- ordered Hg0.2Zn0.8Te [No. 160], -1.5% strain applied along the [1-100] axis: r²SCAN lowest optical phonon frequency at Γ (imaginary shown as negative) 20.48 cm-1
- La6SbAs3Se2 [No. 5], fixed Y6SbAs3Se2 cell: r²SCAN ⟨d_NN⟩ 2.903 angstrom, mean bond length between the La site and its 6 nearest neighbours 2.936 angstrom
- Cu4KRb3O4 [No. 44]: PBEsol theoretical band gap 1.11 eV
- Sc2GeSb [No. 166]: PBEsol bulk modulus K 75 GPa
- AlScBi2O6 [No. 148]: r²SCAN+rVV10 formation energy per atom -2.46 eV atom⁻¹
- Sn3CdPb2Te6 [No. 12]: PET-MAD-S 1.6 (machine-learned potential) formation energy per atom -0.38 eV atom⁻¹
- PdY [No. 63]: PBEsol lowest optical phonon frequency at Γ (imaginary shown as negative) 93.60 cm-1
- Ag2Ir2CaBa3N2 [No. 69]: rev-vdW-DF2 DOS near E_F (about ±0.4 eV) 0.394 states/eV per atom